Simulation summary

the gas-phase dissociation Te(SiMe3)F → Te(SiMe3) + F was studied in r2SCAN-D4//ωB97X-D3(BJ) (remark: not checked against measurements), where its bond dissociation energy at 0 K equals 3.40 eV.
Within CCSD(T)//ωB97X-D3(BJ), the dissociation of gaseous PtO(OH)2 into PtO(OH) and OH (remark: not checked against measurements; some of this molecule's thresholds have a large triples correction; spin-contaminated) is found to have a bond dissociation energy at 0 K of 2.27 eV.
Within PBE0-D3(BJ)//ωB97X-D3(BJ), COBr → CO + Br (gas phase) (remark: not checked against measurements) is found to have a bond dissociation energy at 0 K of 0.22 eV.
the gas-phase dissociation GaMe2(O2CH) → GaMe2 + O2CH was studied in PBE0-D3(BJ)//ωB97X-D3(BJ) (remark: not checked against measurements), where its bond dissociation energy at 0 K equals 4.87 eV.